First-principles data

Task: estimate the TASK result for As5 Ga8 P3 (space group Cm, #8).
Answer: calculated widest gap near the Fermi level 2.040 eV and calculated gap between filled and empty levels 2.040 eV

Task: estimate the HSE06 hybrid DFT result for a film with its surfaces parallel to the (110) planes of intermetallic TaNbVW (~11 Å thick, outermost Nb replaced by Mo).
Answer: work function 4.75 eV